rhombohedral Nb₃BiK₁₂O₁₆ [R3m, rhombohedral], neutral vacant oxygen site, O-rich growth conditions; r²SCAN; defect formation energy 2.02 eV
rhombohedral BiBa₂KI₂ [R3̄m, rhombohedral], neutral vacant iodine site, I-rich growth conditions; r2SCAN+rVV10; defect formation energy 3.87 eV
tetragonal Cu₂TlSe₂ [I4/mmm, tetragonal], neutral vacant selenium site, Se-rich growth conditions; r²SCAN; defect formation energy 1.58 eV
NaSr3GaSbAsTe2 [P21/c], neutral Te vacancy, Te-rich; r2SCAN+rVV10; defect formation energy 4.56 eV
cubic Pb₄CuPd₃Zr₄ [P4̄3m, cubic], neutral vacant zirconium site, Zr-rich growth conditions; r²SCAN; defect formation energy 1.00 eV
triclinic Mo₃Li₂S₄ [P1, triclinic], neutral vacant sulfur site, S-rich growth conditions; r²SCAN; defect formation energy 3.89 eV
tetragonal SnGe₂As₄ [I4̄, tetragonal], neutral vacant germanium site, Ge-rich growth conditions; r2SCAN+rVV10; defect formation energy 0.83 eV
trigonal V₂ScK₃O₈ [P3̄m1, trigonal], neutral vacant oxygen site, O-rich growth conditions; r²SCAN; defect formation energy 5.00 eV
monoclinic LiCaMg₄Cr₄Si₅O₂₄As [C2, monoclinic], neutral vacant oxygen site, O-rich growth conditions; r2SCAN+U; defect formation energy 2.77 eV
monoclinic Pt₃NiW₂ [C2/m, monoclinic], neutral vacant nickel site, Ni-rich growth conditions; r²SCAN; defect formation energy 1.64 eV
Nb4AlC3 [P63/mmc], neutral C vacancy, C-rich; r²SCAN; defect formation energy 0.54 eV
BaV10O17 [C2/c], neutral V vacancy, V-rich; r2SCAN+U; defect formation energy 3.32 eV
WNiPt [Pnma], neutral Ni vacancy, Ni-rich; r²SCAN; defect formation energy 1.87 eV
monoclinic Zn₂Cd₂Te₃Se [C2, monoclinic], neutral vacant zinc site, Zn-rich growth conditions; r2SCAN+rVV10; defect formation energy 2.76 eV
monoclinic In₈Cd₈Ag₅Li₃S₂₄ [P2, monoclinic], neutral vacant silver site, Ag-rich growth conditions; r²SCAN; defect formation energy 1.30 eV
monoclinic WNb₆Ta₉Cu₁₆O₄₈ [C2, monoclinic], neutral vacant oxygen site, O-rich growth conditions; r²SCAN; defect formation energy 4.79 eV
tetragonal PbSi₉O₂₀ [I4̄, tetragonal], neutral vacant oxygen site, O-rich growth conditions; r²SCAN; defect formation energy 2.43 eV
rhombohedral ScBiO₃ [R3c, rhombohedral], neutral vacant oxygen site, O-rich growth conditions; r²SCAN; defect formation energy 4.77 eV
rhombohedral AuAc₂Rb₃S₄ [R3̄m, rhombohedral], neutral vacant sulfur site, S-rich growth conditions; r²SCAN; defect formation energy 5.16 eV
Ba4Bi2Se [I-42d], neutral Se vacancy, Se-rich; r2SCAN+rVV10; defect formation energy 4.91 eV
CsNbTeO6 [P312], neutral O vacancy, O-rich; HSE06; defect formation energy 1.88 eV
Zr12O23 [P1], neutral Zr vacancy, Zr-rich; r²SCAN; defect formation energy 3.28 eV
tetragonal Ni₁₁Ta₄₉Si₁₂ [P422, tetragonal], neutral vacant tantalum site, Ta-rich growth conditions; r²SCAN; defect formation energy 0.66 eV
tetragonal W₇LaCa₇SbO₃₂ [P4̄, tetragonal], neutral vacant oxygen site, O-rich growth conditions; r²SCAN; defect formation energy 2.62 eV
tetragonal Ga₄Co₈Sc₁₈GeSi [P4/mmm, tetragonal], neutral vacant scandium site, Sc-rich growth conditions; r²SCAN; defect formation energy 0.68 eV
NaBa2Sr2SiS4 [I-4], neutral S vacancy, S-rich; r²SCAN; defect formation energy 5.04 eV
tetragonal ordered Mg₀.₅Cd₀.₅S [P4̄m2, tetragonal], neutral vacant cadmium site, Cd-rich growth conditions; r²SCAN; defect formation energy 4.70 eV
cubic Mo₄SiSe₈ [F4̄3m, cubic], neutral vacant molybdenum site, Mo-rich growth conditions; r2SCAN+rVV10; defect formation energy 1.60 eV
monoclinic Li₃BN₂ [P2₁/c, monoclinic], neutral vacant boron site, B-rich growth conditions; r²SCAN; defect formation energy 5.13 eV
tetragonal Al₁₈AsN₁₇ [I4̄2d, tetragonal], neutral vacant nitrogen site, N-rich growth conditions; r²SCAN; defect formation energy 5.11 eV
Gd12Ga4O23 [Pm], neutral Ga vacancy, Ga-rich; r²SCAN; defect formation energy 2.53 eV
monoclinic In₂₀Zn₁₁MgLi₄Te₈Se₃₆ [C2, monoclinic], neutral vacant tellurium site, Te-rich growth conditions; r2SCAN+rVV10; defect formation energy 2.76 eV